Relaxed structures from a DFT study of these cases:
- the reaction Sc* + F* + CH3COOH(g) → Sc(CH3COO)* + HF(g) at a top Sc atom (originally bonded to 5 F) on ScF3(100) at its fivefold site
- the reaction Sc(CH3COO)* + 2 F* → Sc vacancy + ScF2(CH3COO)(g) at a top Sc atom (originally bonded to 5 F) on ScF3(100) at its fivefold site
- the reaction Sc* + 3 F* → Sc vacancy + ScF3(g) at a top Sc atom (originally bonded to 5 F) on ScF3(100) at its fivefold site
- the reaction Sc* + 3 F* + CH3COOH(g) → Sc vacancy + ScF2(CH3COO)(g) + HF(g) at a top Sc atom (originally bonded to 5 F) on ScF3(100) at its fivefold site
- the etch reaction ScF3(s) + CH3COOH(g) → ScF2(CH3COO)(g) + HF(g) of bulk ScF3 (Pm-3m)
- a top Sc atom (originally bonded to 5 F) carrying 1 CH3COO (the surface has 1 F fewer) on ScF3(100) at its fivefold site

They can include metastable forms and reference structures, such as a clean host or a free molecule. Learned potentials proposed many of the starting structures, and made any amorphous part.

A slab (2 C, 89 F, 3 H, 2 O and 30 Sc atoms), relaxed in r2SCAN+rVV10 with the first 35 atoms held:
126
Lattice="12.7155 0 0 0 12.7155 0 0 0 32.5" pbc="T T F"
F 8.837 1.39 6.002
F 1.21 3.934 6.002
F 6.298 6.477 6
F 11.379 9.02 6.001
F 3.749 11.561 6.002
Sc 8.912 1.263 7.825
Sc 1.282 3.806 7.824
Sc 6.368 6.349 7.822
Sc 11.455 8.892 7.823
Sc 3.825 11.435 7.824
F 10.866 0.598 7.906
F 0.639 1.844 7.917
F 3.237 3.141 7.907
F 5.725 4.387 7.915
F 8.323 5.684 7.906
F 10.812 6.931 7.918
F 0.694 8.227 7.903
F 3.183 9.474 7.919
F 5.78 10.771 7.904
F 8.268 12.017 7.918
F 4.487 0.663 8.087
F 6.963 1.904 8.101
F 9.573 3.205 8.089
F 12.049 4.447 8.099
F 1.943 5.748 8.091
F 4.419 6.989 8.096
F 7.029 8.292 8.088
F 9.506 9.533 8.1
F 12.117 10.835 8.087
F 1.877 12.076 8.102
Sc 0.005 0.001 8.293
Sc 5.091 2.544 8.293
Sc 10.177 5.087 8.293
Sc 2.548 7.63 8.292
Sc 7.634 10.173 8.293
F 8.994 1.148 9.999
F 1.353 3.701 9.975
F 6.421 6.221 9.972
F 11.53 8.8 9.964
F 3.92 11.319 9.977
F 12.599 0.14 10.203
F 4.987 2.687 10.206
F 10.097 5.221 10.204
F 2.471 7.752 10.21
F 7.536 10.324 10.206
F 6.976 1.881 11.932
Sc 1.287 3.805 11.928
Sc 6.369 6.351 11.925
F 6.975 8.271 11.937
Sc 11.446 8.89 11.914
Sc 3.818 11.44 11.928
F 1.896 12.049 11.876
F 4.431 0.642 12.026
Sc 8.909 1.26 11.983
F 9.548 3.187 12.007
F 12.085 4.43 11.989
F 1.897 5.727 12.04
F 4.441 6.966 12.007
F 9.526 9.51 11.98
F 12.069 10.813 12.035
F 10.842 6.987 12.147
F 0.671 1.895 12.176
F 3.189 3.197 12.215
F 5.752 4.449 12.216
F 8.273 5.736 12.212
F 0.641 8.286 12.203
F 3.209 9.531 12.198
F 8.298 12.053 12.222
Sc 0.016 12.706 12.237
F 10.832 0.637 12.269
Sc 5.105 2.536 12.267
Sc 10.185 5.076 12.263
Sc 2.55 7.625 12.272
Sc 7.627 10.159 12.265
F 5.717 10.829 12.256
F 8.733 1.452 13.983
F 1.187 3.881 14.004
F 6.308 6.542 13.994
F 11.351 8.987 13.98
F 3.621 11.592 14.005
F 5.16 2.436 14.223
F 10.295 5.064 14.215
F 2.596 7.537 14.232
F 7.641 9.904 14.208
F 0.356 12.552 14.188
F 10.876 0.598 15.445
F 8.27 12.05 15.824
Sc 1.297 3.808 15.916
Sc 6.37 6.385 15.908
Sc 11.422 8.886 15.89
Sc 3.748 11.477 15.919
Sc 8.97 1.226 15.966
F 9.594 3.135 16.116
F 3.16 3.163 16.102
F 5.758 4.507 16.13
F 8.24 5.745 16.1
F 0.582 8.262 16.123
F 3.139 9.598 16.14
F 5.617 10.806 16.123
Sc 12.642 0.009 16.188
F 0.663 1.917 16.244
F 10.837 7.025 16.175
F 12.094 10.752 16.21
F 4.416 0.589 16.268
F 7.071 1.863 16.284
F 12.167 4.422 16.303
F 1.926 5.654 16.266
F 4.502 6.989 16.273
F 9.584 9.517 16.276
Sc 7.609 10.201 16.324
Sc 5.149 2.534 16.363
Sc 10.185 5.055 16.354
Sc 2.542 7.629 16.37
F 6.98 8.22 16.381
F 1.892 12.082 16.465
O 9.631 0.807 17.869
O 11.756 0.155 18.011
F 7.699 10.484 18.143
F 5.01 2.647 18.188
F 10.102 5.115 18.186
F 2.468 7.729 18.199
C 10.584 0.279 18.498
H 9.604 11.645 19.77
C 10.313 12.472 19.869
H 11.222 12.137 20.358
H 9.814 0.526 20.457

A slab (2 C, 89 F, 3 H, 2 O and 30 Sc atoms), relaxed in r2SCAN+rVV10 with the first 35 atoms held:
126
Lattice="12.7155 0 0 0 12.7155 0 0 0 32.5" pbc="T T F"
F 8.837 1.39 6.002
F 1.21 3.934 6.002
F 6.298 6.477 6
F 11.379 9.02 6.001
F 3.749 11.561 6.002
Sc 8.912 1.263 7.825
Sc 1.282 3.806 7.824
Sc 6.368 6.349 7.822
Sc 11.455 8.892 7.823
Sc 3.825 11.435 7.824
F 10.866 0.598 7.906
F 0.639 1.844 7.917
F 3.237 3.141 7.907
F 5.725 4.387 7.915
F 8.323 5.684 7.906
F 10.812 6.931 7.918
F 0.694 8.227 7.903
F 3.183 9.474 7.919
F 5.78 10.771 7.904
F 8.268 12.017 7.918
F 4.487 0.663 8.087
F 6.963 1.904 8.101
F 9.573 3.205 8.089
F 12.049 4.447 8.099
F 1.943 5.748 8.091
F 4.419 6.989 8.096
F 7.029 8.292 8.088
F 9.506 9.533 8.1
F 12.117 10.835 8.087
F 1.877 12.076 8.102
Sc 0.005 0.001 8.293
Sc 5.091 2.544 8.293
Sc 10.177 5.087 8.293
Sc 2.548 7.63 8.292
Sc 7.634 10.173 8.293
F 8.999 1.221 9.997
F 1.33 3.706 9.968
F 6.431 6.258 9.977
F 11.538 8.85 9.976
F 3.908 11.321 9.974
F 12.624 0.103 10.211
F 5.005 2.679 10.203
F 10.074 5.128 10.209
F 2.478 7.761 10.211
F 7.53 10.236 10.207
Sc 1.285 3.809 11.919
Sc 6.368 6.355 11.931
Sc 11.451 8.895 11.932
Sc 3.823 11.441 11.926
F 1.898 12.038 11.93
F 4.43 0.649 12.015
Sc 8.913 1.263 11.981
F 6.983 1.897 11.978
F 12.069 4.408 12.027
F 1.876 5.74 12.004
F 4.443 6.961 12.022
F 10.864 6.977 11.998
F 9.527 9.493 12.026
F 6.969 8.276 12.054
F 12.048 10.814 12.11
F 8.314 12.047 12.056
F 10.842 0.674 12.236
F 0.691 1.898 12.181
F 3.191 3.219 12.174
F 9.527 3.2 12.177
F 5.761 4.45 12.183
F 8.281 5.753 12.198
F 0.65 8.306 12.221
F 3.224 9.526 12.203
F 5.728 10.84 12.231
Sc 5.1 2.542 12.262
Sc 10.186 5.096 12.251
Sc 2.55 7.627 12.273
Sc 7.636 10.175 12.275
Sc 0.019 12.711 12.273
F 8.721 1.172 13.983
F 1.228 3.931 13.988
F 6.332 6.449 14.009
F 11.318 8.812 14.02
F 3.687 11.584 13.997
F 5.084 2.482 14.216
F 10.338 5.397 14.208
F 2.605 7.5 14.232
F 7.695 10.126 14.236
F 0.235 12.581 14.217
F 9.572 3.24 15.467
F 10.839 0.622 15.825
Sc 1.293 3.802 15.896
Sc 6.368 6.39 15.924
Sc 11.412 8.833 15.94
Sc 3.791 11.461 15.911
Sc 8.949 1.334 15.968
F 0.671 1.935 16.148
F 3.15 3.189 16.143
F 5.757 4.517 16.147
F 0.574 8.201 16.113
F 3.179 9.57 16.107
F 5.66 10.823 16.144
F 7.038 1.94 16.152
F 12.133 4.438 16.243
Sc 10.163 4.998 16.214
F 6.999 8.236 16.245
F 12.075 10.687 16.24
F 8.312 12.14 16.208
F 4.432 0.592 16.259
F 1.908 5.65 16.299
F 8.254 5.74 16.257
F 4.513 6.982 16.294
F 9.574 9.48 16.278
Sc 12.69 12.686 16.33
Sc 5.12 2.546 16.356
Sc 2.544 7.62 16.369
Sc 7.637 10.229 16.382
F 1.951 12.04 16.397
F 10.81 6.969 16.464
O 9.362 1.981 17.875
O 9.996 4.11 18.038
F 12.44 0.175 18.144
F 5.082 2.645 18.189
F 2.471 7.741 18.197
F 7.571 10.214 18.214
C 9.849 2.941 18.526
H 11.15 2.001 19.872
C 10.292 2.677 19.925
H 10.565 3.592 20.441
H 9.507 2.142 20.458

A slab (2 C, 89 F, 3 H, 2 O and 30 Sc atoms), relaxed in r2SCAN+rVV10 with the first 35 atoms held:
126
Lattice="12.7155 0 0 0 12.7155 0 0 0 32.5" pbc="T T F"
F 8.837 1.39 6.002
F 1.21 3.934 6.002
F 6.298 6.477 6
F 11.379 9.02 6.001
F 3.749 11.561 6.002
Sc 8.912 1.263 7.825
Sc 1.282 3.806 7.824
Sc 6.368 6.349 7.822
Sc 11.455 8.892 7.823
Sc 3.825 11.435 7.824
F 10.866 0.598 7.906
F 0.639 1.844 7.917
F 3.237 3.141 7.907
F 5.725 4.387 7.915
F 8.323 5.684 7.906
F 10.812 6.931 7.918
F 0.694 8.227 7.903
F 3.183 9.474 7.919
F 5.78 10.771 7.904
F 8.268 12.017 7.918
F 4.487 0.663 8.087
F 6.963 1.904 8.101
F 9.573 3.205 8.089
F 12.049 4.447 8.099
F 1.943 5.748 8.091
F 4.419 6.989 8.096
F 7.029 8.292 8.088
F 9.506 9.533 8.1
F 12.117 10.835 8.087
F 1.877 12.076 8.102
Sc 0.005 0.001 8.293
Sc 5.091 2.544 8.293
Sc 10.177 5.087 8.293
Sc 2.548 7.63 8.292
Sc 7.634 10.173 8.293
F 8.996 1.206 10.01
F 1.344 3.708 9.979
F 6.412 6.259 9.986
F 11.518 8.849 9.98
F 3.885 11.287 9.977
F 12.624 0.107 10.215
F 4.977 2.72 10.19
F 10.099 5.118 10.207
F 2.503 7.776 10.211
F 7.552 10.292 10.203
F 4.396 0.673 11.839
Sc 1.29 3.818 11.929
F 6.937 8.299 11.92
Sc 11.446 8.892 11.937
Sc 3.827 11.459 11.928
Sc 8.907 1.245 11.993
F 6.97 1.868 11.965
F 12.069 4.376 12.04
F 1.847 5.758 12.014
Sc 6.369 6.361 11.961
F 10.891 6.96 12.025
F 1.887 12.013 11.964
F 5.797 4.423 12.12
F 4.424 6.928 12.07
F 9.516 9.461 12.054
F 12.017 10.825 12.117
F 8.348 12.021 12.093
F 0.72 1.894 12.187
Sc 5.097 2.54 12.209
F 9.504 3.187 12.183
F 3.209 3.258 12.215
Sc 10.182 5.081 12.243
F 8.296 5.759 12.173
F 0.657 8.342 12.176
F 3.252 9.542 12.249
F 5.736 10.884 12.232
F 10.844 0.697 12.266
Sc 2.551 7.645 12.27
Sc 7.624 10.156 12.268
Sc 0.016 12.713 12.276
F 8.647 1.142 14.002
F 1.263 3.933 14.012
F 6.443 6.63 13.992
F 11.356 8.802 14.032
F 3.759 11.751 14.009
F 4.973 2.06 14.14
F 10.338 5.313 14.204
F 2.514 7.567 14.229
F 7.626 10.012 14.23
F 0.221 12.601 14.228
F 5.597 4.396 14.807
F 9.605 3.12 15.486
F 10.801 0.564 15.854
Sc 1.286 3.849 15.921
Sc 6.242 6.079 15.882
Sc 3.839 11.622 15.928
Sc 8.899 1.219 15.984
Sc 5.185 2.817 15.999
Sc 11.391 8.804 15.952
F 3.196 9.692 16.074
F 0.696 1.96 16.162
F 6.997 2.023 16.178
F 3.204 3.279 16.237
Sc 10.118 4.92 16.192
F 8.182 5.523 16.156
F 4.418 6.832 16.152
F 0.558 8.22 16.2
F 12.053 10.683 16.248
F 5.651 10.858 16.166
F 8.233 12.032 16.201
F 12.12 4.416 16.253
F 1.857 5.707 16.313
Sc 2.565 7.705 16.344
F 6.898 8.008 16.287
F 9.534 9.412 16.264
Sc 12.686 12.688 16.328
F 4.479 0.785 16.41
F 10.766 6.919 16.422
Sc 7.551 10.024 16.365
F 1.974 12.127 16.403
F 5.736 4.428 17.163
O 9.285 1.905 17.887
O 9.978 4.021 18.024
F 12.451 0.203 18.145
F 2.594 7.815 18.175
F 7.521 10.082 18.197
C 9.838 2.852 18.507
H 11.27 1.943 19.731
C 10.38 2.566 19.868
H 9.665 1.969 20.432
H 10.641 3.478 20.396

A molecule (2 C, 2 F, 3 H, 2 O and 1 Sc atoms), relaxed in r2SCAN+rVV10:
10
pbc="F F F"
Sc 1.091 -1.417 1.077
F 2.87 -1.187 1.485
F 0.287 -2.965 1.661
O 0.458 -0.69 -0.787
C -0.156 0.253 -0.182
C -0.949 1.253 -0.949
O -0.101 0.309 1.093
H -0.552 1.363 -1.954
H -1.973 0.88 -1.025
H -0.974 2.202 -0.42
